First-principles data

With MACE-MPA-0 (machine-learned potential), we obtain for cubic Co$_2$V in No. 227 a bulk modulus of 168 GPa.
Calculations on rhombohedral BaGe$_2$O$_6$Zn in No. 148 with rigid-ion Morse (force field) yield a bulk modulus of 92 GPa.
With PET-OMAD-S (machine-learned potential), we obtain for B3Al4As6P in Imm2 a bulk modulus of 91 GPa.
With PET-OMat-S (machine-learned potential), we obtain for rhombohedral Au$_2$Ga$_2$Pt$_3$ in No. 166 a bulk modulus of 143 GPa.
Calculations on tetragonal AsLaPt in No. 109 with PBEsol yield a bulk modulus of 118 GPa.
Calculations on tetragonal IrPd in No. 141 (on the lattice of IrNi) with PBEsol yield a bulk modulus of 595 GPa.
Calculations on trigonal ORb$_6$Se$_2$ in No. 164 with MACE-MPA-0 (machine-learned potential) yield a bulk modulus of 14 GPa.
With r2SCAN, we obtain for rhombohedral AlCu$_2$InO$_4$ in No. 166 (on the lattice of Cu2InGaO4) a bulk modulus of 134 GPa.
With SevenNet-l3i5 (machine-learned potential), we obtain for monoclinic Co$_5$Cu in No. 12 a bulk modulus of 177 GPa.
Calculations on tetragonal LaSr$_5$ in No. 123 with PBEsol yield a bulk modulus of 15 GPa.
Calculations on cubic AgLaPd$_4$ in No. 216 with PET-OMat-S (machine-learned potential) yield a bulk modulus of 110 GPa.
Calculations on cubic CdGa$_7$ in No. 225 with PBEsol yield a bulk modulus of 61 GPa.
Calculations on rhombohedral Gd$_3$OZn in No. 166 (on the lattice of MgGd3O) with PBEsol yield a bulk modulus of 60 GPa.
Calculations on TaCo4Si5 in P4/mmm with r2SCAN yield a bulk modulus of 230 GPa.
Calculations on tetragonal AgMg$_5$Rh in No. 123 with AM05 yield a bulk modulus of 61 GPa.
With r2SCAN, we obtain for tetragonal AgPt$_2$Sc$_3$ in No. 123 a bulk modulus of 121 GPa.
Calculations on hexagonal CrFe$_3$ in No. 187 with MEAM (force field) yield a bulk modulus of 182 GPa.
With PET-OMat-S (machine-learned potential), we obtain for Fe4Ir2GaGe in P-4m2 a bulk modulus of 173 GPa.
With SevenNet-0 (machine-learned potential), we obtain for triclinic Ge$_3$N$_4$O$_2$Si in No. 1 a bulk modulus of 84 GPa.
Calculations on Ba2Cu2Cd2O5 in C2/m with PBEsol yield a bulk modulus of 87 GPa.
Calculations on hexagonal Ga$_2$Ni$_2$Pb in No. 194 (on the lattice of Pt2PbGa2) with r2SCAN yield a bulk modulus of 38 GPa.
With r2SCAN, we obtain for Rb4CdAs2 in R-3m a bulk modulus of 14 GPa.
With PET-MAD-S 1.6 (machine-learned potential), we obtain for Ca2HfZrSb4 in P2/m a bulk modulus of 57 GPa.
Calculations on hexagonal InNV$_2$ in No. 194 with PBEsol yield a bulk modulus of 173 GPa.
Calculations on orthorhombic AsIn$_4$P$_2$Sb in No. 25 with PET-OMat-S (machine-learned potential) yield a bulk modulus of 48 GPa.
With r2SCAN, we obtain for orthorhombic Br$_2$LiO$_4$Sb$_3$ in No. 38 a bulk modulus of 53 GPa.
Calculations on tetragonal Ag$_3$V in No. 139 with PBEsol (remark: not the ground state) yield a bulk modulus of 115 GPa.
With PET-OMat-S (machine-learned potential), we obtain for Ti3MoAl8 in Cm a bulk modulus of 111 GPa.
With PBEsol, we obtain for cubic BHf$_4$O$_3$ in No. 221 a bulk modulus of 217 GPa.
With PBEsol, we obtain for cubic Pd$_2$Yb in No. 227 a bulk modulus of 120 GPa.
Calculations on orthorhombic InRbTe in No. 63 with PET-OMat-S (machine-learned potential) yield a bulk modulus of 17 GPa.
With PBEsol, we obtain for Fe3GaIn2 in P4/mmm a bulk modulus of 121 GPa.